First-principles data

Q: What does CHGNet 0.3.0 (machine-learned potential) give for quartz (SiO2) (P3221)?
A: The relative total energy (P41212 phase taken as zero) is 13.34 meV per atom.